DFT results

ordered Zn$_{0.5}$Cd$_{0.5}$Se$_{0.5}$Te$_{0.5}$ (Pmm2, #25) (+2% uniaxial strain along [010]) was studied in PBEsol, where its longest distance from Se to its first shell of neighbours equals 2.648 Å and its mean transverse strain equals -0.649 %.
SnNaP (P6$_3$mc, #186) was studied in PET-OMAD-S+D3(BJ) (machine-learned potential), where its volume equals 23.6 Å³/atom.
ordered Ti$_{0.5}$Hf$_{0.5}$Si (Pmmm, #47) was studied in PBEsol, where its density equals 7.551 g/cm³, its mean distance to the nearest neighbour equals 2.687 Å, its lattice constant a equals 3.754 Å, its lattice constant b equals 3.844 Å and its mean distance from the Hf site to its 12 nearest neighbours equals 2.810 Å.
Within LDA, SnCu$_2$ZnO$_4$ (P4mm, #99) (at 1.5 GPa) (remark: doubtful) is found to have a density of states within about 0.2 eV of the Fermi level of 0.323 states/eV per atom.
ordered Cd$_{0.5}$Zn$_{0.5}$Te (Pmc2$_1$, #26) was studied in HSE06@PBE, where its computed smallest direct gap equals 1.525 eV.
Within PET-OMat-S+D3(BJ) (machine-learned potential), Mg$_2$BaP$_2$ (P$\bar{3}$m1, #164) is found to have a volume of 24.5 Å³/atom.
Within PBE, Ni₂RuPtSi₄ (Pm, no. 6) (-0.8% biaxial strain in the (001) plane) is found to have a longest distance from Ni to its first shell of neighbours of 2.878 Å and a strain normal to the (001) plane of 0.722 %.
Within PBEsol, Mg2CdAsP (Pmm2) (-2.4% uniaxial strain along [010]) (remark: doubtful: the average over energy may be far from the value at the Fermi level itself, and can even change the other way) is found to have a density of states within about 0.4 eV of the Fermi level of 0.143 states/eV per atom.
ordered Cd$_{0.5}$Zn$_{0.5}$S$_{0.75}$Se$_{0.25}$ (P3m1, #156) was studied in SevenNet-l3i5 (machine-learned potential), where its shear modulus (Hill average) equals 17.26 GPa, its Young's modulus (Hill average) equals 46.96 GPa, its elastic constant C11 equals 75.54 GPa, its elastic constant C12 equals 44.79 GPa, its elastic constant C13 equals 39.95 GPa and its elastic constant C33 equals 107.9 GPa.
Within MACE-MPA-0+D3(BJ) (machine-learned potential), Zr$_3$GeO$_8$ (C2/m, #12) is found to have a shear modulus (Hill average) of 86.76 GPa, a Young's modulus (Hill average) of 225.5 GPa, a Poisson's ratio (Hill average) of 0.300, a longitudinal speed of sound in a polycrystal of 7.503 km/s, a transverse speed of sound in a polycrystal of 4.012 km/s and an elastic Debye temperature of 579.9 K.
Within HSE06@PBE, tin(IV) fluoride (SnF$_4$) (I4/mmm, #139) (+1.6% biaxial strain in the (001) plane, other dimensions held) is found to have a computed band gap of 5.50 eV.
An ultrathin sheet of Sn$_2$NBr (+0.8% uniaxial strain in its plane, at right angles to a shortest lattice vector) was studied in PBE, where its energy relative to the unstrained cell equals 0.084 meV/atom and its uniaxial stress, positive in tension equals 0.272 N/m.